Simulation summary

r2SCAN run on N on O's site in amorphous In-Ga oxide (In:Ga = 1:5), at an O site originally bonded to Ga at 1.89 Å, Ga at 1.93 Å, Ga at 2.06 Å, Ga at 2.28 Å (remark: a learned potential made the glass; not checked against measurements, and a related check on crystals missed; the RPA puts such levels lower in energy; one site in one model; includes a lasting rearrangement of the glass) finished: transition level below conduction band (+1/-1) = 1.23 eV
HSE06 (relaxed in HSE06) run on an O vacancy in amorphous In-Ga-Zn oxide (In:Ga:Zn = 1:2:1), 171-atom sample no. 8 (remark: a learned potential made the glass; not checked against measurements; the RPA puts such levels lower in energy; corrected for the glass's own relaxation) finished: transition level below conduction band (+2/0, between each charge's most stable site) = 0.11 eV
HSE06 (relaxed in HSE06) run on interstitial O2 molecule in amorphous In-Ga-Zn oxide (In:Ga:Zn = 2:1:2), site adjoining a void, optimized at q = 0 to O2 of spin multiplicity 3, one O with a 2.45 Å bond to Zn, the other with no M–O bond (remark: a learned potential made the glass; not checked against measurements, and a related check on crystals missed; one site in one model) finished: transition level below conduction band (-1/-2) = 0.27 eV
HSE06 (relaxed in HSE06) run on nitrogen-on-oxygen substitutional defect in InGaZnO4 (amorphous, low density, 4.75 g/cm³), O site, pre-defect nearest-neighbor distances 1.84 Å (Ga), 2.02 Å (Ga), 2.25 Å (In), 2.35 Å (Zn) (remark: a learned potential made the glass; not checked against measurements, and a related check on crystals missed; the RPA puts such levels lower in energy; one site in one model) finished: transition level below conduction band (+1/-1) = 0.95 eV
HSE06 run on H_i defect in amorphous Ga-Zn oxide, cation ratio Ga:Zn = 5:1, sample average (remark: a learned potential made the glass; not checked against measurements; the RPA puts such levels lower in energy) finished: transition level below conduction band (+1/-1, between each charge's most stable site, counting only the hydride at -1) = -0.29 eV, transition level below conduction band (+1/-1, between each charge's most stable site) = -0.18 eV
r2SCAN run on self-trapped holes (a peroxide at charge +2) in amorphous In2O3, on atoms within a few Å of an O site at the top of the valence band, originally bonded to In at 2.06 Å, In at 2.10 Å, In at 2.12 Å (remark: a learned potential made the glass; not checked against measurements, and a related check on crystals missed; a single hole may be bound too weakly; one site in one model; includes a lasting rearrangement of the glass; the holes would rather be in the valence band) finished: transition level below conduction band (+2/+1) = 1.02 eV, transition level above valence band (+2/+1) = -0.10 eV
HSE06 (relaxed in HSE06) run on interstitial O in amorphous In-Zn oxide (In:Zn = 1:2), at a site where it rests at charge 0 as a peroxide ion, with O bonded to Zn at 2.00 Å, Zn at 2.07 Å, In at 2.24 Å, and O bonded to In at 2.19 Å, In at 2.51 Å (remark: a learned potential made the glass; not checked against measurements, and a related check on crystals missed; the RPA puts such levels lower in energy; one site in one model) finished: transition level below conduction band (0/-2) = 0.77 eV
HISS run on O interstitial in amorphous In-Ga-Zn-O (In:Ga:Zn = 2:3:1), where the defect of charge 0 is a peroxide species, first O coordinated to In at 2.13 and 2.19 Å, second to Ga at 2.00 Å and Zn at 2.01 Å (remark: a learned potential made the glass; not checked against measurements, and a related check on crystals missed; one site in one model) finished: transition level below conduction band (0/-2) = 1.20 eV, transition level above valence band (0/-2) = 2.42 eV